Calculated properties

## Ga3AlPAs3 in Pc, neutral As vacancy (next to 2 Al and 2 Ga), 32-atom cell, from the pure elements
DFT-LDA results
remark: doubtful: it includes the strain energy of another functional's geometry
energy of formation: 2.49 eV

## TiV3O8 in P1, Ta substituting for V (site 1 of 3), 1 in 9
r2SCAN meta-GGA results
mean density of states in a window of roughly ±0.4 eV centred on E_F: 0.203 states/eV per atom
near-E_F spin polarization: 99.86 %
total spin moment per cell: 9 μ_B
maximum local spin moment: 1.134 μ_B

## SrRuSi2, (010) film, ~8 Å thick, indexed on the ordered crystal's axes, outermost Ru replaced by Co
HSE06 hybrid DFT results
WF: 3.22 eV

## LaCuGe2 in Cmcm, (001) surface, 8.4 Å film
MVS results
WF: 3.84 eV

## In4Al4PNAs6 in I-42m
HSE06 hybrid DFT results
calculated E_gap: 1.02 eV

## Y2SSe2(010) slab in Immm, film 8.4 angstroms in thickness
HSE06 hybrid DFT results
ionization potential: 5.92 eV

## PbHg4Se5 in Imm2
HISS results
calculated E_gap: 1.24 eV

## W5Mo(100) slab in C2/m, film 4.7 angstroms in thickness
r2SCAN meta-GGA results
calculated E_gap: 0.00 eV

## ZrHgS2(11-20) slab in R-3m, film 3.6 angstroms in thickness
SG4 results
electron affinity χ: 4.56 eV

## SrMg6In2 in P4/mmm
DFT (PBEsol) results
cell volume per atom: 25.4 Å³ per atom

## W4Ni3 in Cm, (010) surface, 6.6 Å film
HSE06 hybrid DFT results
remark: doubtful: the cell's symmetry or starting geometry may have kept it from a lower structure
mean density of states in a window of roughly ±0.2 eV centred on E_F: 0.609 states/eV per atom

## PtAu3 in P-6m2, cobalt incorporated on the platinum sublattice (CoPt), 1/9 substitution
HISS results
remark: doubtful: the run may have ended in a false, metastable or unconverged electronic or spin state
near-E_F spin polarization: -4.99 %
total spin moment per cell: 3.691 μ_B
maximum local spin moment: 2.361 μ_B

## Hf2SSe3, sheet
DFT (PBEsol) results
electron affinity χ: 5.05 eV

## ZrCoZnIn in F-43m, neutral In-on-Zn antisite, 32-atom cell
HSE06 hybrid DFT results
mean density of states in a window of roughly ±0.4 eV centred on E_F: 0.202 states/eV per atom

## MnFe5CoNi5 in P4mm, chromium incorporated on the iron sublattice (CrFe) (site 4 of 5), x_Cr = 20%
r2SCAN meta-GGA results
mean density of states in a window of roughly ±0.4 eV centred on E_F: 0.722 states/eV per atom
near-E_F spin polarization: -35.95 %
total spin moment per cell: 20.18 μ_B
maximum local spin moment: 3.616 μ_B

## Ta6Al7 in R-3m, (10-11) surface, 13.1 Å film
DFT (PBEsol) results
surface energy per unit area: 2.20 J/m2